tetragonal BeZnGeSiAs4 [I-4] | DFT-HSE06 | Debye temperature ΘD from the average sound velocity 398.0 K
SrSb3 [C2/m] | DFT-PBEsol | Debye temperature ΘD from the average sound velocity 166.6 K
tetragonal Zr2MoRh [P4/mmm] | DFT-PBEsol | Debye temperature ΘD from the average sound velocity 304.1 K
orthorhombic Sr2HfTe4 [Pbam] | DFT-PBEsol | Debye temperature ΘD from the average sound velocity 179.8 K
KLi2P [R-3m] | DFT-PBEsol | Debye temperature ΘD from the average sound velocity 387.4 K
orthorhombic MgHg2Se3 [Cmc21] | PET-OMAD-S (machine-learned potential) | Debye temperature ΘD from the average sound velocity 150.7 K
monoclinic ordered Sc0.25In0.25Al0.5N [C2/m] | DFT-PBEsol | Debye temperature ΘD from the average sound velocity 780.4 K
rhombohedral Cu3PdNi4 [R-3m] | MACE-MPA-0 (machine-learned potential) | Debye temperature ΘD from the average sound velocity 405.9 K
tetragonal MgRuGa [I4mm] | DFT-r2SCAN | Debye temperature ΘD from the average sound velocity 399.1 K
tetragonal ZrCuIn2 [P4/mmm] | DFT-PBEsol | Debye temperature ΘD from the average sound velocity 327.8 K
monoclinic ordered In0.75Ga0.25As0.75Sb0.25 [Pm] | PET-MAD-S 1.6 (machine-learned potential) | Debye temperature ΘD from the average sound velocity 234.5 K
rhombohedral MgInAlO4 [R3m] | DFT-PBEsol | Debye temperature ΘD from the average sound velocity 553.6 K
orthorhombic WRu3 [Pmm2] | MACE-MPA-0 (machine-learned potential) | Debye temperature ΘD from the average sound velocity 443.5 K
monoclinic Sr2Sb2O5 [C2/m] | DFT-PBEsol | Debye temperature ΘD from the average sound velocity 244.5 K
rhombohedral LaPtNiSi [R3m] | DFT-PBEsol | Debye temperature ΘD from the average sound velocity 231.6 K
rhombohedral KLaTl2I6 [R3] | DFT-PBEsol | Debye temperature ΘD from the average sound velocity 66.85 K